Crystal & System & Method & Remark & Result \\
\hline
a-In–Ga–Zn–O with cation ratio In:Ga:Zn = 10:1:1 & O atom (bonded to 3 In and 1 Zn; 3.37 Å from the defect) at interstitial H (charge -1; as a hydroxyl; nearest metals In at 2.4 Å, In at 2.5 Å, In at 2.6 Å, In at 2.7 Å and In at 2.9 Å) & r²SCAN & such values missed their lab check; a learned potential made the glass; the structure isn't a minimum in HSE06; it may ionize in a larger cell; metals trap two of the electrons, and in HSE06 such forms are almost never as stable as charge +1; includes a lasting rearrangement of the glass & nuclear quadrupole coupling constant C_Q of ¹⁷O -1.74 MHz; η (EFG) 0.33 \\
gas-phase ion-pair formation e⁻ + Mo(NtBu)2(NMe2) → Mo(NtBu)(NMe2)⁻ + NtBu⁺ (rearranged) + e⁻ & - & r2SCAN-D4//ωB97X-D3(BJ) & not checked against measurements & thermodynamic threshold energy at 0 K 10.15 eV \\
Sn at the bcc Mo Σ13 (510)[001] symmetric tilt boundary & one segregated atom for every 0.76 nm² of boundary & RPBE & the same calculation in r2SCAN missed its lab check & ΔE$_{seg}$ for the most stable segregation site, bulk Mo substitutional reference (negative = attractive) -1.18 eV \\
S at the Σ9 (221)[1-10] symmetric tilt grain boundary in fcc Cu & one solute atom per 0.77 nm² & RPBE & only its sign in r2SCAN was checked against measurements & Rice-Wang change in work of separation per solute atom, solute at its most stable site on either fracture surface (negative if embrittling) -1.55 eV \\
a free-standing (11-20) film of 8 cation layers cut from wurtzite (P63mc) GaN & bare & one-shot HSE06 on r2SCAN+rVV10 orbitals and geometries & not checked against measurements; the k-mesh can miss a band edge & VBM depth below the mean vacuum level of the two faces 6.66 eV; depth of the conduction band minimum below the vacuum level, averaged over both faces 3.63 eV; theoretical VBM–CBM gap (counting any surface states) 3.03 eV \\
F_i in a-In-Ga-O (In:Ga = 1:2) & fluoride site at q = -1, F–In bond lengths 2.11 and 2.13 Å, Fermi level at the CBM, referenced to ½F$_{2}$ & DD-PBE0 & a learned potential made the glass; not checked against measurements; one site in one model; includes a lasting rearrangement of the glass & formation energy in charge state -1 -3.60 eV \\
a-In–Ga–Zn–O with cation ratio In:Ga:Zn = 1:2:1 & O atom (neighbours Ga at 1.84 Å (which has 4 O), Ga at 1.90 Å (4 O), In at 2.13 Å (5 O); 3.38 Å from the defect) at an O vacancy holding one H (charge -1; as H on metal; the missing O was bonded to 3 In and 1 Ga; nearest metals Ga at 2.3 Å, In at 2.3 Å, In at 2.4 Å, In at 2.5 Å and Zn at 3.1 Å) & r2SCAN ΔSCF & not checked against measurements; a learned potential made the glass; it may ionize in a larger cell; metals trap two of the electrons, and in HSE06 such forms are almost never as stable as charge +1; includes a lasting rearrangement of the glass; without the cell's charged background, about 0.2 eV higher per unit of positive charge & O 1s chemical shift in binding energy, referenced to the average of all O sites in the defect-free film -0.12 eV \\
amorphous indium-zinc oxide (2:1 In:Zn) & interstitial H (charge 0; as H on metal; nearest metals Zn at 1.7 Å, In at 2.1 Å, Zn at 3.0 Å, Zn at 3.3 Å and In at 3.4 Å) & r²SCAN & not checked against measurements; a learned potential made the glass; the structure isn't a minimum in HSE06; this form is never the stable one in HSE06 & RMS field spread σ$_{B}$ of the whole In, Ga and H EPR hyperfine pattern about its center of gravity 28.3 mT; overall ESR hyperfine broadening from In, Ga and H nuclei (standard deviation σ, single dominant nucleus excluded) 14.7 mT; participation ratio (PR) of the spin density as a fraction of a roughly 170-atom cell 0.044 \\